DFT results

[GFN1-xTB (tight binding)] MoSe2, atomically thin sheet, strained +2% along both in-plane axes (remark: without LO-TO splitting): highest zone-center phonon = 294 cm⁻¹
[SCAN] spinel Cr2CdO4, opposite spins on successive (001) layers: largest spin moment on one atom = 2.814 μB
[DFT-PBE] AlAg [P-6m2, No. 187], +0.8% (0001) biaxial strain (remark: without LO-TO splitting): highest zone-center phonon = 248 cm⁻¹
[DFT-PBEsol] NiRu [P4/mmm, No. 123]: density = 11.14 g/cm³, mean distance to the nearest neighbour = 2.557 Å, lattice constant a = 2.557 Å, lattice constant c = 3.641 Å, mean distance from the Ni site to its 12 nearest neighbours = 2.563 Å
[optB88-vdW] BVC2 [P63mc, No. 186] (remark: doubtful: it includes the strain energy of another functional's geometry): formation energy = 0.33 eV per atom
[DFT (r2SCAN)] TaTiHf2Si4 [Pmmm, No. 47], at p = 12 GPa: volume = 15.0 Å³ per atom
[MACE-MPA-0 (machine-learned potential)] AlGaCu2O4 [C2/m, No. 12]: volume = 10.9 Å³ per atom
[DFT-PBE] GeSi2O6 [C222, No. 21], -1% uniaxial deformation along [001]: calculated band gap = 4.51 eV
[SevenNet-l3i5 (machine-learned potential)] Mn2Zr Laves phase: volume = 14.4 Å³ per atom
[PBEsol+D3(BJ)] Pb2KCsCl6 [P4/mmm, No. 123], in the unit cell of CsKSn2Cl6: calculated band gap = 1.42 eV
[PBEsol+D3(BJ)] Al2Ga2Ca [Imm2, No. 44]: density of states within about 0.2 eV of the Fermi level = 0.269 states/eV per atom
[PET-MAD-S 1.6 (machine-learned potential)] CrNbGe [P-62m, No. 189], +3% uniaxial deformation along [0001]: energy relative to the unstrained cell = 8.350 meV/atom, uniaxial stress, positive in tension = 5.959 GPa